EAM (force field) predicts that the Au-Cu compound AuCu5 (space group #59) has a cell volume per atom of 13 Å3/atom. rigid-ion Morse (force field) predicts that ZnGeO3 ilmenite (-0.75% (11-20) biaxial strain) has a cell volume per atom of 10 Å3/atom. r2SCAN+D3(BJ) predicts that C9H5N (space group #2) (-0.75% (001) biaxial strain) has a conduction-band effective mass of 1.34 m_e. PBEsol gives Na3CrO4 (space group I-42m) an E_f of -1.9 eV/atom.